Relaxed structures from a DFT study of an adatom of Ti on free-standing monolayer MoS2 (2H) under 2% biaxial compression

They can include metastable forms and reference structures, such as a clean host or a free molecule. Learned potentials proposed many of the starting structures, and made any amorphous part.

A slab (Mo36S72Ti, charge +2, net moment 2 μB), relaxed in r2SCAN+rVV10:
109
Lattice="18.6531 0 0 -9.3265 16.154 0 0 0 19" pbc="T T F"
S 6.215 1.797 7.139
S 9.328 1.798 7.126
S 12.441 1.798 7.14
S 4.664 4.481 7.139
S 7.773 4.486 7.125
S 10.882 4.487 7.125
S 13.989 4.483 7.14
S -3.111 7.174 7.131
S 0 7.168 7.135
S 3.111 7.174 7.13
S 6.22 7.177 7.126
S 9.327 7.178 7.125
S 12.433 7.178 7.127
S -4.669 9.872 7.13
S -1.557 9.87 7.125
S 1.558 9.87 7.125
S 4.669 9.872 7.13
S 7.777 9.872 7.139
S 10.876 9.873 7.14
S -3.118 12.57 7.135
S 0.001 12.567 7.125
S 3.119 12.57 7.134
S -1.556 15.261 7.13
S 1.559 15.261 7.13
S 0.001 1.793 7.194
S 3.108 1.793 7.166
S 15.548 1.794 7.165
S -1.557 4.475 7.156
S 1.558 4.475 7.156
S -6.229 12.567 7.156
S 6.23 12.567 7.154
S 9.328 12.565 7.165
S -7.773 15.257 7.194
S -4.671 15.265 7.155
S 4.674 15.266 7.156
S 7.776 15.257 7.193
Mo 6.226 0.004 8.719
Mo 9.328 0.003 8.705
Mo 12.431 0.004 8.719
Mo 4.673 2.696 8.731
Mo 7.777 2.695 8.708
Mo 10.879 2.696 8.708
Mo 13.983 2.697 8.732
Mo 0 5.382 8.727
Mo 3.116 5.388 8.72
Mo 6.223 5.385 8.708
Mo 9.327 5.384 8.703
Mo 12.431 5.386 8.708
Mo 15.538 5.388 8.72
Mo -1.556 8.076 8.706
Mo 1.556 8.076 8.706
Mo 4.666 8.075 8.705
Mo 7.774 8.071 8.708
Mo 10.879 8.072 8.708
Mo 13.987 8.075 8.706
Mo -3.11 10.768 8.706
Mo 0.001 10.769 8.7
Mo 3.111 10.769 8.705
Mo 6.218 10.761 8.719
Mo 9.326 10.758 8.731
Mo 12.435 10.761 8.72
Mo -4.665 13.463 8.726
Mo -1.554 13.463 8.706
Mo 1.556 13.464 8.705
Mo 4.667 13.463 8.726
Mo 0.001 0 8.765
Mo 3.125 0.013 8.757
Mo 15.531 0.013 8.757
Mo 1.575 2.698 8.757
Mo 17.081 2.698 8.758
Mo 7.777 13.441 8.756
Mo 10.878 13.441 8.756
S 0.001 1.842 10.337
S 3.14 1.811 10.33
S 6.239 1.799 10.297
S 9.328 1.796 10.285
S 12.417 1.8 10.297
S 15.516 1.812 10.33
S -1.567 4.517 10.311
S 1.568 4.517 10.31
S 4.678 4.501 10.297
S 7.778 4.489 10.285
S 10.876 4.49 10.285
S 13.976 4.502 10.298
S -3.112 7.189 10.288
S 0 7.189 10.289
S 3.113 7.189 10.287
S 6.219 7.178 10.285
S 9.326 7.172 10.285
S 12.434 7.178 10.285
S -4.656 9.864 10.288
S -1.552 9.873 10.28
S 1.553 9.873 10.28
S 4.657 9.864 10.287
S 7.766 9.851 10.297
S 10.886 9.852 10.297
S -6.198 12.538 10.31
S 6.199 12.537 10.309
S 9.327 12.529 10.329
S -3.1 12.559 10.289
S 0.001 12.562 10.28
S 3.102 12.56 10.288
S -7.73 15.232 10.335
S 7.731 15.231 10.335
S -4.629 15.253 10.31
S -1.543 15.254 10.287
S 1.546 15.255 10.287
S 4.633 15.253 10.309
Ti 9.325 16.152 11.875

A slab (Mo36S72Ti, net moment 4 μB), relaxed in r2SCAN+rVV10:
109
Lattice="18.6531 0 0 -9.3265 16.154 0 0 0 19" pbc="T T F"
S 0.002 1.792 7.197
S 3.108 1.791 7.19
S 6.218 1.794 7.183
S 9.328 1.794 7.184
S 12.437 1.79 7.191
S 15.543 1.791 7.197
S -1.554 4.483 7.189
S 1.556 4.487 7.185
S 4.665 4.487 7.185
S 7.773 4.489 7.184
S 10.881 4.487 7.185
S 13.989 4.487 7.186
S -3.109 7.179 7.184
S 0.001 7.179 7.184
S 3.111 7.181 7.186
S 6.221 7.184 7.192
S 9.324 7.184 7.192
S 12.434 7.181 7.185
S -4.668 9.874 7.189
S -1.554 9.872 7.184
S 1.56 9.875 7.19
S 4.671 9.876 7.199
S 7.772 9.869 7.203
S 10.874 9.876 7.198
S -6.223 12.565 7.198
S -3.11 12.564 7.186
S 0.003 12.564 7.187
S 3.115 12.565 7.2
S 6.225 12.569 7.237
S 9.32 12.569 7.236
S -7.772 15.252 7.202
S -4.668 15.257 7.191
S -1.554 15.256 7.184
S 1.56 15.256 7.192
S 4.664 15.251 7.204
S 7.772 15.257 7.223
Mo 0.018 0.005 8.783
Mo 3.11 0.002 8.775
Mo 6.22 0.001 8.762
Mo 9.325 0.001 8.763
Mo 12.435 0.002 8.777
Mo 15.528 0.005 8.784
Mo -1.554 2.693 8.772
Mo 1.558 2.698 8.767
Mo 4.665 2.693 8.762
Mo 7.773 2.693 8.76
Mo 10.88 2.693 8.763
Mo 13.987 2.698 8.768
Mo -3.109 5.386 8.762
Mo 0.001 5.385 8.762
Mo 3.11 5.385 8.762
Mo 6.218 5.383 8.763
Mo 9.327 5.383 8.763
Mo 12.435 5.386 8.762
Mo -4.662 8.076 8.762
Mo -1.554 8.077 8.761
Mo 1.554 8.076 8.763
Mo 4.661 8.074 8.768
Mo 7.772 8.072 8.778
Mo 10.885 8.074 8.768
Mo -6.218 10.769 8.775
Mo -3.107 10.768 8.763
Mo -0.001 10.768 8.763
Mo 3.11 10.769 8.776
Mo 6.226 10.753 8.785
Mo 9.32 10.753 8.784
Mo -7.756 13.466 8.794
Mo -4.659 13.461 8.768
Mo -1.554 13.462 8.761
Mo 1.551 13.461 8.77
Mo 4.648 13.465 8.796
Mo 7.773 13.473 8.793
S 3.115 1.803 10.345
S 6.22 1.796 10.338
S 9.325 1.796 10.338
S 12.431 1.803 10.346
S -1.554 4.492 10.341
S 1.557 4.494 10.341
S 4.664 4.487 10.338
S 7.773 4.485 10.339
S 10.881 4.487 10.339
S 13.988 4.494 10.341
S -3.107 7.18 10.339
S -0.001 7.18 10.339
S 3.105 7.176 10.342
S 6.214 7.171 10.346
S 9.331 7.171 10.346
S 12.44 7.177 10.342
S -4.658 9.868 10.343
S -1.554 9.869 10.34
S 1.55 9.868 10.343
S -3.103 12.562 10.341
S -0.006 12.562 10.341
S -4.655 15.259 10.344
S -1.554 15.256 10.338
S 1.547 15.259 10.346
S 0.01 1.811 10.35
S 15.535 1.812 10.351
S 4.656 9.857 10.354
S 7.773 9.855 10.37
S 10.889 9.857 10.353
S -6.193 12.56 10.357
S 3.086 12.56 10.359
S -7.76 15.263 10.366
S 4.652 15.263 10.368
S 7.773 15.307 10.388
S 6.14 12.534 10.463
S 9.406 12.533 10.461
Ti 7.775 13.476 11.817

A slab (Mo36S72Ti), relaxed in r2SCAN+rVV10:
109
Lattice="18.6531 0 0 -9.3265 16.154 0 0 0 19" pbc="T T F"
S 6.213 1.791 7.346
S 9.332 1.791 7.346
S 4.657 4.483 7.343
S 7.772 4.484 7.332
S 10.888 4.483 7.343
S 3.104 7.176 7.346
S 6.216 7.18 7.332
S 9.329 7.18 7.332
S 12.441 7.176 7.346
S -4.663 9.871 7.348
S 1.555 9.871 7.348
S 4.663 9.877 7.346
S 7.772 9.88 7.343
S 10.882 9.877 7.346
S -1.554 15.256 7.348
S 3.098 1.788 7.382
S 12.446 1.788 7.382
S -1.554 4.441 7.428
S 1.544 4.48 7.382
S 14.001 4.48 7.382
S -3.105 7.163 7.364
S -0.003 7.163 7.364
S -1.554 9.866 7.35
S -6.23 12.575 7.364
S -3.113 12.566 7.35
S 0.005 12.566 7.35
S 3.121 12.575 7.364
S 6.218 12.576 7.382
S 9.327 12.576 7.382
S -7.811 15.279 7.428
S -4.679 15.261 7.364
S 1.571 15.261 7.364
S 4.703 15.279 7.428
S -0.007 1.79 7.469
S 15.552 1.791 7.468
S 7.773 15.263 7.468
Mo 4.673 2.696 8.933
Mo 7.772 2.692 8.914
Mo 10.872 2.696 8.933
Mo 3.117 5.39 8.933
Mo 6.22 5.385 8.91
Mo 9.325 5.385 8.91
Mo 12.428 5.39 8.933
Mo -4.662 8.079 8.928
Mo -1.554 8.077 8.936
Mo 1.554 8.079 8.928
Mo 4.664 8.076 8.914
Mo 7.772 8.075 8.91
Mo 10.881 8.076 8.914
Mo -6.215 10.768 8.928
Mo -3.108 10.769 8.924
Mo 0 10.769 8.924
Mo 3.107 10.768 8.928
Mo 6.217 10.759 8.933
Mo 9.328 10.759 8.933
Mo -4.663 13.461 8.936
Mo -1.554 13.461 8.924
Mo 1.554 13.461 8.936
Mo -3.107 16.152 8.928
Mo -0.001 16.152 8.928
Mo 3.118 0.003 8.964
Mo 12.427 0.003 8.964
Mo 15.571 0.014 9.037
Mo 18.626 0.014 9.037
Mo 1.59 2.711 8.986
Mo 13.955 2.711 8.985
Mo 17.099 2.662 9.038
Mo 0.007 5.39 8.964
Mo 15.538 5.39 8.964
Mo 7.772 13.421 8.986
Mo 4.662 13.452 8.964
Mo 10.883 13.452 8.964
S 3.162 1.799 10.541
S 6.232 1.797 10.5
S 9.313 1.797 10.5
S 12.382 1.799 10.54
S 1.585 4.53 10.54
S 4.681 4.497 10.502
S 7.772 4.49 10.486
S 10.863 4.497 10.502
S 13.96 4.53 10.54
S -3.112 7.199 10.521
S 0.004 7.199 10.521
S 3.118 7.19 10.5
S 6.221 7.177 10.486
S 9.324 7.177 10.486
S 12.427 7.19 10.5
S -4.661 9.873 10.504
S -1.554 9.877 10.504
S 1.553 9.873 10.504
S 4.658 9.858 10.5
S 7.772 9.851 10.502
S 10.887 9.858 10.5
S 6.195 12.516 10.54
S 9.35 12.516 10.54
S -6.202 12.55 10.521
S -3.104 12.561 10.504
S -0.005 12.561 10.504
S 3.093 12.55 10.521
S -4.643 15.249 10.521
S 1.535 15.249 10.521
S -1.554 15.253 10.504
S -1.554 4.516 10.552
S -7.747 15.242 10.552
S 4.639 15.242 10.551
S 0.155 1.883 10.724
S 15.39 1.883 10.724
S 7.772 15.079 10.723
Ti 17.099 0.898 11.668

A slab (Mo36S72Ti, net moment 2 μB), relaxed in r2SCAN+rVV10:
109
Lattice="18.6531 0 0 -9.3265 16.154 0 0 0 19" pbc="T T F"
S 0.002 1.787 7.196
S 3.109 1.791 7.187
S 6.217 1.796 7.18
S 9.328 1.796 7.179
S 12.438 1.791 7.186
S 15.544 1.786 7.196
S -1.554 4.48 7.186
S 1.556 4.485 7.184
S 4.665 4.489 7.183
S 7.772 4.491 7.181
S 10.88 4.489 7.182
S 13.99 4.487 7.181
S -3.109 7.178 7.18
S 0.002 7.178 7.181
S 3.111 7.181 7.184
S 6.221 7.187 7.193
S 9.322 7.187 7.192
S 12.434 7.181 7.182
S -4.669 9.874 7.186
S -1.554 9.871 7.18
S 1.561 9.873 7.187
S 4.672 9.879 7.2
S 7.77 9.873 7.209
S 10.87 9.877 7.199
S -6.223 12.566 7.195
S -3.111 12.565 7.182
S 0.002 12.564 7.182
S 3.116 12.563 7.197
S 6.22 12.566 7.233
S 9.319 12.574 7.235
S 7.777 15.247 7.225
S -7.772 15.252 7.203
S -4.667 15.259 7.187
S -1.554 15.257 7.179
S 1.56 15.256 7.187
S 4.664 15.25 7.2
Mo 0.02 0.003 8.785
Mo 3.113 0.003 8.774
Mo 6.221 0.002 8.758
Mo 9.325 0.001 8.757
Mo 12.433 0.001 8.772
Mo 15.527 -0.001 8.781
Mo -1.554 2.69 8.77
Mo 1.559 2.695 8.766
Mo 4.666 2.694 8.76
Mo 7.773 2.694 8.756
Mo 10.88 2.693 8.758
Mo 13.988 2.698 8.764
Mo -3.109 5.384 8.759
Mo 0 5.384 8.76
Mo 3.11 5.385 8.76
Mo 6.219 5.384 8.762
Mo 9.327 5.385 8.761
Mo 12.436 5.386 8.759
Mo -4.662 8.075 8.759
Mo -1.554 8.076 8.756
Mo 1.554 8.075 8.761
Mo 4.66 8.075 8.769
Mo 7.771 8.075 8.78
Mo 10.887 8.074 8.767
Mo -6.217 10.77 8.773
Mo -3.107 10.768 8.758
Mo -0.001 10.768 8.759
Mo 3.108 10.769 8.776
Mo 6.22 10.756 8.795
Mo 9.323 10.76 8.789
Mo -7.751 13.466 8.792
Mo -4.659 13.463 8.765
Mo -1.554 13.462 8.756
Mo 1.551 13.46 8.765
Mo 4.645 13.467 8.795
Mo 7.765 13.459 8.793
S 3.117 1.803 10.345
S 6.221 1.796 10.335
S 9.325 1.796 10.333
S 12.43 1.803 10.341
S 15.535 1.808 10.347
S -1.555 4.491 10.339
S 1.556 4.493 10.339
S 4.664 4.487 10.337
S 7.773 4.485 10.337
S 10.882 4.487 10.335
S 13.989 4.494 10.339
S -3.108 7.179 10.335
S -0.002 7.179 10.336
S 3.103 7.175 10.341
S 6.213 7.171 10.347
S 9.332 7.172 10.345
S 12.443 7.175 10.341
S -4.657 9.868 10.339
S -1.555 9.869 10.335
S 1.547 9.867 10.342
S -3.102 12.562 10.336
S -0.007 12.562 10.337
S -4.652 15.26 10.343
S -1.554 15.257 10.333
S 1.545 15.259 10.341
S 0.009 1.81 10.351
S 4.65 9.856 10.359
S 7.774 9.855 10.374
S 10.893 9.857 10.354
S -6.19 12.559 10.356
S 3.082 12.559 10.358
S -7.755 15.263 10.366
S 4.648 15.266 10.365
S 7.771 15.297 10.384
S 6.118 12.526 10.47
S 9.412 12.534 10.459
Ti 7.766 13.461 11.821

A slab (Mo36S72Ti, charge +1, net moment 3 μB), relaxed in r2SCAN+rVV10:
109
Lattice="18.6531 0 0 -9.3265 16.154 0 0 0 19" pbc="T T F"
S 6.216 1.796 7.138
S 9.33 1.797 7.132
S 12.442 1.797 7.146
S 4.664 4.485 7.138
S 7.775 4.488 7.131
S 10.884 4.488 7.135
S 13.992 4.483 7.149
S -3.11 7.175 7.142
S -0.002 7.17 7.142
S 3.11 7.177 7.134
S 6.221 7.181 7.132
S 9.329 7.182 7.135
S 12.435 7.179 7.14
S -4.668 9.872 7.142
S -1.558 9.869 7.136
S 1.555 9.87 7.132
S 4.668 9.874 7.136
S 7.779 9.876 7.147
S 10.878 9.875 7.149
S -3.117 12.566 7.142
S -0.001 12.564 7.132
S 3.116 12.568 7.14
S -1.555 15.257 7.134
S 1.558 15.258 7.135
S -0.003 1.783 7.195
S 3.107 1.793 7.153
S 15.545 1.792 7.17
S -1.557 4.474 7.162
S 1.553 4.481 7.152
S -6.23 12.568 7.162
S 6.228 12.569 7.158
S 9.325 12.566 7.171
S -7.783 15.259 7.195
S -4.668 15.258 7.152
S 4.673 15.262 7.157
S 7.782 15.262 7.205
Mo 3.125 0.013 8.744
Mo 6.224 0.002 8.718
Mo 9.327 0.001 8.709
Mo 12.43 0.001 8.723
Mo 1.574 2.698 8.744
Mo 4.669 2.695 8.724
Mo 7.775 2.695 8.71
Mo 10.879 2.694 8.715
Mo 13.985 2.696 8.737
Mo 0.001 5.382 8.73
Mo 3.115 5.388 8.718
Mo 6.222 5.386 8.71
Mo 9.328 5.385 8.711
Mo 12.433 5.385 8.719
Mo 15.54 5.387 8.727
Mo -4.664 8.076 8.718
Mo -1.555 8.076 8.716
Mo 1.555 8.076 8.712
Mo 4.665 8.076 8.71
Mo 7.774 8.074 8.715
Mo 10.881 8.074 8.719
Mo -3.11 10.768 8.716
Mo 0 10.768 8.709
Mo 3.109 10.768 8.711
Mo 6.217 10.764 8.723
Mo 9.328 10.763 8.738
Mo 12.437 10.764 8.728
Mo -4.664 13.462 8.729
Mo -1.554 13.462 8.712
Mo 1.553 13.461 8.711
Mo 4.663 13.461 8.73
Mo 0 -0.002 8.778
Mo 15.529 0.005 8.757
Mo 17.081 2.69 8.755
Mo 7.769 13.446 8.759
Mo 10.872 13.447 8.756
S 0.018 1.837 10.338
S 3.131 1.807 10.319
S 6.231 1.799 10.294
S 9.325 1.795 10.288
S 12.42 1.797 10.301
S 15.522 1.803 10.333
S -1.563 4.506 10.313
S 1.569 4.509 10.307
S 4.674 4.496 10.294
S 7.775 4.488 10.287
S 10.876 4.488 10.292
S 13.981 4.497 10.305
S -3.11 7.187 10.298
S 0.002 7.186 10.295
S 3.113 7.185 10.29
S 6.218 7.177 10.289
S 9.326 7.174 10.292
S 12.434 7.178 10.295
S -4.657 9.866 10.298
S -1.552 9.873 10.29
S 1.553 9.872 10.287
S 4.657 9.865 10.291
S 7.767 9.857 10.302
S 10.886 9.858 10.306
S -6.204 12.547 10.313
S 6.197 12.539 10.315
S 9.324 12.541 10.333
S -3.101 12.561 10.295
S 0 12.562 10.287
S 3.099 12.558 10.294
S -7.725 15.25 10.337
S -4.637 15.257 10.306
S -1.547 15.256 10.289
S 1.545 15.254 10.291
S 4.632 15.25 10.314
S 7.684 15.206 10.41
Ti 0.017 0.006 11.869

A slab (Mo36S72Ti, charge +1, net moment 1 μB), relaxed in r2SCAN+rVV10:
109
Lattice="18.6531 0 0 -9.3265 16.154 0 0 0 19" pbc="T T F"
S 0.002 1.791 7.214
S 3.112 1.796 7.177
S 6.22 1.797 7.164
S 9.332 1.796 7.161
S 12.444 1.795 7.178
S 15.547 1.789 7.203
S -1.558 4.472 7.192
S 1.556 4.483 7.177
S 4.667 4.487 7.164
S 7.777 4.489 7.159
S 10.886 4.487 7.165
S 13.993 4.48 7.181
S -3.111 7.174 7.172
S -0.003 7.17 7.171
S 3.11 7.178 7.162
S 6.222 7.182 7.161
S 9.33 7.182 7.165
S 12.436 7.178 7.17
S -4.669 9.872 7.172
S -1.559 9.869 7.165
S 1.554 9.87 7.162
S 4.667 9.873 7.165
S 7.778 9.877 7.177
S 10.878 9.877 7.18
S -6.233 12.568 7.192
S -3.119 12.566 7.172
S -0.002 12.564 7.162
S 3.114 12.567 7.17
S 6.224 12.567 7.188
S 9.324 12.567 7.202
S -7.777 15.26 7.216
S -4.667 15.26 7.178
S -1.555 15.257 7.163
S 1.558 15.258 7.166
S 4.67 15.26 7.189
S 7.768 15.253 7.224
Mo 6.224 0.003 8.746
Mo 9.327 0.001 8.74
Mo 7.777 2.695 8.738
Mo 10.881 2.694 8.745
Mo 3.116 5.388 8.745
Mo 6.224 5.387 8.737
Mo 9.329 5.385 8.74
Mo 12.435 5.385 8.749
Mo -4.664 8.076 8.749
Mo -1.556 8.075 8.746
Mo 1.555 8.075 8.741
Mo 4.665 8.075 8.739
Mo 7.774 8.074 8.744
Mo 10.881 8.075 8.749
Mo -3.111 10.768 8.746
Mo -0.002 10.768 8.739
Mo 3.107 10.766 8.741
Mo -1.556 13.462 8.741
Mo 1.552 13.461 8.742
Mo 3.129 0.019 8.766
Mo 12.429 -0.001 8.755
Mo 1.581 2.701 8.765
Mo 4.673 2.698 8.75
Mo 13.986 2.693 8.77
Mo 17.086 2.69 8.786
Mo -3.111 5.388 8.758
Mo 0.002 5.381 8.757
Mo -6.216 10.765 8.759
Mo 6.215 10.763 8.754
Mo 9.326 10.764 8.769
Mo 7.762 13.443 8.792
Mo 10.871 13.45 8.786
Mo -4.666 13.464 8.758
Mo 4.66 13.459 8.762
Mo 6.199 16.152 8.794
Mo 9.315 16.151 8.775
S 3.137 1.811 10.343
S 6.233 1.8 10.322
S 9.325 1.795 10.318
S 12.42 1.795 10.333
S -1.56 4.506 10.342
S 1.57 4.507 10.334
S 4.676 4.497 10.321
S 7.776 4.489 10.315
S 10.877 4.488 10.322
S 13.982 4.497 10.336
S -3.109 7.187 10.329
S 0.002 7.184 10.324
S 3.112 7.184 10.318
S 6.218 7.177 10.317
S 9.326 7.174 10.322
S 12.435 7.178 10.326
S -4.657 9.867 10.329
S -1.553 9.872 10.32
S 1.552 9.87 10.317
S 4.655 9.863 10.321
S 7.765 9.856 10.333
S 10.886 9.858 10.336
S -6.205 12.549 10.342
S 6.192 12.536 10.348
S -3.104 12.563 10.324
S -0.003 12.561 10.317
S 3.096 12.556 10.325
S 4.627 15.246 10.349
S -4.64 15.26 10.334
S -1.548 15.256 10.319
S 1.543 15.253 10.322
S 0.022 1.835 10.367
S 15.524 1.802 10.363
S 9.323 12.54 10.362
S -7.733 15.257 10.365
S 7.665 15.192 10.452
Ti 9.288 16.14 11.841

A slab (Mo36S72Ti, charge +1, net moment 3 μB), relaxed in r2SCAN+rVV10:
109
Lattice="18.6531 0 0 -9.3265 16.154 0 0 0 19" pbc="T T F"
S 3.094 1.786 7.326
S 6.213 1.787 7.278
S 9.333 1.787 7.278
S 12.452 1.786 7.326
S 1.54 4.478 7.325
S 4.655 4.481 7.273
S 7.773 4.482 7.255
S 10.891 4.481 7.273
S 14.006 4.477 7.326
S -3.101 7.155 7.315
S -0.007 7.156 7.315
S 3.1 7.178 7.278
S 6.215 7.181 7.255
S 9.331 7.181 7.255
S 12.445 7.178 7.278
S -4.661 9.873 7.289
S -1.554 9.864 7.296
S 1.554 9.873 7.289
S 4.66 9.881 7.278
S 7.773 9.883 7.274
S 10.885 9.88 7.278
S -6.234 12.582 7.316
S -3.115 12.568 7.297
S 0.008 12.568 7.297
S 3.127 12.583 7.316
S 6.219 12.583 7.326
S 9.327 12.582 7.327
S -4.687 15.262 7.316
S -1.554 15.255 7.29
S 1.58 15.262 7.316
S -1.554 4.431 7.402
S -7.82 15.284 7.403
S 4.714 15.285 7.404
S -0.025 1.78 7.458
S 15.571 1.78 7.459
S 7.773 15.286 7.458
Mo 7.773 2.694 8.843
Mo 6.222 5.386 8.834
Mo 9.324 5.386 8.834
Mo 4.666 8.076 8.843
Mo 7.773 8.073 8.834
Mo 10.88 8.076 8.843
Mo 3.115 0.005 8.926
Mo 6.22 0.001 8.869
Mo 9.326 0.001 8.869
Mo 12.431 0.005 8.926
Mo 1.596 2.716 8.93
Mo 4.677 2.696 8.867
Mo 10.869 2.696 8.867
Mo 13.95 2.715 8.93
Mo 0.008 5.387 8.925
Mo 3.12 5.393 8.867
Mo 12.426 5.394 8.867
Mo 15.538 5.387 8.925
Mo -4.665 8.078 8.869
Mo -1.554 8.076 8.885
Mo 1.557 8.078 8.869
Mo -6.218 10.767 8.869
Mo -3.109 10.769 8.869
Mo 0.001 10.769 8.87
Mo 3.11 10.767 8.869
Mo 6.216 10.756 8.867
Mo 9.33 10.755 8.867
Mo 7.773 13.415 8.931
Mo -4.663 13.462 8.886
Mo -1.554 13.462 8.87
Mo 1.556 13.462 8.886
Mo 4.665 13.454 8.927
Mo 10.881 13.454 8.926
Mo 15.551 0.003 9.049
Mo 18.649 0.003 9.048
Mo 17.1 2.687 9.047
S 6.237 1.803 10.436
S 9.309 1.803 10.436
S 4.689 4.501 10.431
S 7.773 4.494 10.413
S 10.857 4.502 10.431
S 3.126 7.191 10.436
S 6.224 7.176 10.413
S 9.321 7.176 10.412
S 12.419 7.191 10.436
S 7.773 9.842 10.432
S -4.664 9.871 10.445
S 1.556 9.871 10.446
S 4.662 9.851 10.436
S 10.884 9.851 10.436
S -1.554 15.258 10.446
S 3.175 1.813 10.486
S 12.371 1.813 10.487
S -1.554 4.547 10.538
S 1.603 4.535 10.486
S 13.942 4.535 10.486
S -3.119 7.206 10.47
S 0.011 7.206 10.47
S -1.554 9.879 10.451
S -6.199 12.541 10.47
S 3.092 12.542 10.471
S 6.201 12.498 10.487
S 9.345 12.499 10.486
S -3.102 12.56 10.451
S -0.005 12.56 10.451
S -7.719 15.227 10.539
S 4.613 15.227 10.539
S -4.634 15.252 10.47
S 1.527 15.252 10.471
S 0.168 1.891 10.65
S 15.379 1.892 10.651
S 7.774 15.064 10.652
Ti 17.101 0.898 11.745

A slab (Mo36S72Ti, charge +1, net moment 3 μB), relaxed in r2SCAN+rVV10:
109
Lattice="18.6531 0 0 -9.3265 16.154 0 0 0 19" pbc="T T F"
S 0.016 1.803 7.035
S 15.531 1.803 7.034
S -1.554 4.506 7.03
S -3.112 7.182 7.048
S 0.004 7.181 7.048
S -4.664 9.871 7.048
S -1.553 9.872 7.046
S 1.557 9.871 7.048
S -6.217 12.56 7.048
S -3.108 12.564 7.047
S 0.001 12.564 7.046
S 3.11 12.561 7.048
S -7.755 15.247 7.032
S 4.649 15.247 7.03
S 7.774 15.24 7.035
S -4.66 15.258 7.049
S -1.553 15.258 7.048
S 1.553 15.258 7.047
S 3.112 1.801 7.054
S 6.219 1.797 7.052
S 9.326 1.797 7.051
S 12.434 1.802 7.052
S 1.562 4.485 7.053
S 4.666 4.488 7.054
S 7.772 4.488 7.053
S 10.879 4.488 7.054
S 13.983 4.486 7.052
S 3.112 7.178 7.052
S 6.219 7.178 7.053
S 9.325 7.178 7.053
S 12.433 7.179 7.051
S 4.666 9.87 7.052
S 7.772 9.869 7.054
S 10.879 9.869 7.052
S 6.223 12.559 7.053
S 9.323 12.558 7.054
Mo 3.11 0 8.625
Mo 6.22 0.001 8.627
Mo 9.327 0.001 8.627
Mo 12.437 0 8.623
Mo -1.553 2.712 8.589
Mo 1.564 2.697 8.638
Mo 4.667 2.693 8.633
Mo 7.773 2.693 8.63
Mo 10.879 2.693 8.631
Mo 13.982 2.698 8.636
Mo -3.109 5.385 8.623
Mo 0.001 5.385 8.624
Mo 3.112 5.386 8.632
Mo 6.219 5.385 8.632
Mo 9.326 5.385 8.631
Mo 12.433 5.387 8.631
Mo -4.665 8.077 8.627
Mo -1.554 8.077 8.624
Mo 1.557 8.077 8.627
Mo 4.665 8.076 8.63
Mo 7.772 8.075 8.632
Mo 10.88 8.076 8.63
Mo -6.218 10.767 8.627
Mo -3.108 10.769 8.624
Mo 0.001 10.769 8.624
Mo 3.11 10.768 8.627
Mo 6.218 10.766 8.632
Mo 9.327 10.765 8.632
Mo -7.771 13.46 8.624
Mo -4.663 13.461 8.624
Mo -1.553 13.462 8.624
Mo 1.555 13.462 8.624
Mo 4.665 13.462 8.624
Mo 7.773 13.451 8.637
Mo -9.309 16.145 8.591
Mo 6.203 16.144 8.589
S -0.023 1.782 10.188
S 3.118 1.793 10.209
S 6.222 1.793 10.207
S 9.325 1.793 10.207
S 12.428 1.793 10.207
S 15.568 1.782 10.184
S -1.554 4.486 10.195
S 1.557 4.495 10.208
S 4.667 4.488 10.21
S 7.773 4.487 10.209
S 10.879 4.488 10.209
S 13.988 4.495 10.207
S -3.108 7.18 10.201
S 0 7.18 10.201
S 3.11 7.182 10.207
S 6.218 7.179 10.209
S 9.327 7.179 10.209
S 12.435 7.183 10.207
S -4.661 9.872 10.203
S -1.553 9.872 10.201
S 1.554 9.873 10.203
S 4.661 9.87 10.207
S 7.772 9.868 10.21
S 10.884 9.869 10.207
S -6.216 12.563 10.202
S -3.107 12.564 10.201
S 0.001 12.564 10.201
S 3.109 12.565 10.201
S 6.212 12.558 10.208
S 9.333 12.557 10.208
S -7.773 15.257 10.197
S -4.661 15.255 10.202
S -1.553 15.255 10.203
S 1.555 15.256 10.201
S 4.667 15.258 10.195
S 7.772 15.283 10.187
Ti 17.088 0.901 11.97
